Computed values

| crystal | space group | method | ΔH$_{f}$ [eV atom⁻¹] |
|---|---|---|---|
| Br1 Ce1 Cl1 H1 | P$\bar{6}$m2 | r2SCAN+rVV10 | -1.91 |
| HfAgAuZn intermetallic | F$\bar{4}$3m | r²SCAN | -0.26 |
| Ag$_{4}$Au$_{7}$Zn intermetallic | P$\bar{1}$ | r²SCAN | -0.04 |
| MgCo$_{2}$Ga$_{2}$ intermetallic | P4/m | r²SCAN | -0.12 |